{"compound": "MoSi2 (molybdenum disilicide)", "space_group": "#139", "system": "Ga dopant on a Si site, Δμi ≤ 0 and vacancy E_f ≥ 0 as the only bounds on the rich limits, no limits from other compounds", "method": "r2SCAN meta-GGA", "remark": "not checked against measurements; may not be converged with the cell's size", "heat of solution of bulk gallium at the Mo-rich limit [eV]": -0.24, "heat of solution of bulk gallium at the Si-rich limit [eV]": 0.46}
{"compound": "gas-phase reaction Ta(NH2)2F3 + NH3 → Ta(NH2)3F2 + HF", "method": "transition-state theory with Eckart tunneling on CCSD(T)//ωB97X-D3(BJ)", "remark": "the same calculation in ωB97M-V missed its lab check on rates; its basis overbinds saddles with such heavy atoms, so the barrier is probably too low", "log₁₀[k∞(100 °C)/(cm³ molec⁻¹ s⁻¹)]": -22.6, "log₁₀[k∞(200 °C)/(cm³ molec⁻¹ s⁻¹)]": -20.7, "log₁₀[k∞(300 °C)/(cm³ molec⁻¹ s⁻¹)]": -19.5, "log₁₀[k∞(400 °C)/(cm³ molec⁻¹ s⁻¹)]": -18.6}
{"compound": "S adsorbed on clean ZrN(100), coverage 4.8 nm⁻²", "system": "removal of one surface atom as Zr(g), simulation cell with a 0.84 nm² cross-section parallel to the surface", "method": "rev-vdW-DF2//r²SCAN+rVV10", "remark": "not checked against measurements; a rebuilt layer, which a real surface needn't reach; an upper bound", "energy required for removal at the least strongly held site found, any ligands being taken from the surface [eV]": 9.22}
{"compound": "amorphous mixed oxide of indium, gallium and zinc in the atomic proportions 3:2:1", "system": "Ga atom (neighbours O at 1.82, 1.93, 2.00 and 2.15 Å; H at 1.62 Å; nearest metal In at 2.92 Å; 1.62 Å from the defect) at an O vacancy holding one H (charge +1; as H on metal; the missing O was bonded to 2 In, 1 Ga and 1 Zn; nearest metals Ga at 1.8 Å, Zn at 2.1 Å, In at 2.2 Å, In at 2.5 Å and In at 3.4 Å)", "method": "HSE06 ΔSCF on r²SCAN geometries", "remark": "not checked against measurements; a learned potential made the glass; without the cell's charged background, about 0.2 eV higher per unit of positive charge", "gallium 2p core-level binding energy minus its mean value in the film without defects [eV]": 0.07}
{"compound": "decomposition of adsorbed Rh(Me-amd)(CO)2 into Rh(CH3NC(CH3)NCH2)(CO)2* plus H* on rhodium ((111) facet) preloaded with 6.4 CH3 per square nanometre", "system": "1.57 nm² cell, Me-amd: N,N'-dimethylacetamidinate", "method": "harmonic transition-state theory on r²SCAN+rVV10//rev-vdW-DF2", "remark": "the same calculation in rev-vdW-DF2 missed its lab check on clean surfaces' barriers; the slab's lower magnetic state isn't used; may be too fast, as any rise to the separated fragments isn't counted", "log10(kf/s⁻¹) at 200 °C": 4.3, "log10(kf/s⁻¹) at 300 °C": 5.8, "log10(kf/s⁻¹) at 400 °C": 6.9}
{"compound": "amorphous GaZnO_x (Ga/Zn = 1/1)", "system": "O atom (bonded to 2 Ga and 1 Zn; 3.12 Å from the defect) at an O vacancy holding one H (charge +1; as H on metal; the missing O was bonded to 2 Ga and 1 Zn; nearest metals Ga at 1.8 Å, Zn at 2.0 Å, Ga at 3.1 Å, Ga at 3.5 Å and Zn at 3.6 Å)", "method": "LAK on r²SCAN geometries", "remark": "such values missed their lab check; a learned potential made the glass", "¹⁷O NMR quadrupolar coupling parameter C_Q [MHz]": 6.12}
{"compound": "zincblende cadmium telluride", "space_group": "#216", "system": "P dopant on a Te site next to a Cl dopant on a Te site, defect charge 0, Cs point symmetry", "method": "HSE06 at r²SCAN's lattice", "average distance between the defect P and its 4 neighbouring Cd atoms in a supercell of 64 lattice sites sampled at a single k-point [angstrom]": 2.511, "average distance between the defect Cl and its 3 neighbouring Cd atoms in a supercell of 64 lattice sites sampled at a single k-point [angstrom]": 2.795}
{"compound": "quartz (silica)", "space_group": "#154", "system": "K interstitial next to a C dopant on an O site, charge 0, spin 1/2, about C1 symmetry, nucleus: O with 2 Si at 1.61 Å, 2.74 Å from the atom with the most spin", "method": "PBEsol on HSE06 geometries", "isotropic part of the ¹⁷O hyperfine tensor [MHz]": -5.87, "¹⁷O anisotropic HFCC A_aniso (A∥ = A_iso + 2A_aniso) [MHz]": -1.87, "oxygen-17 quadrupole coupling constant (QCC) [MHz]": -4.92, "Voronoi spin population of the atom [electrons]": 0.011}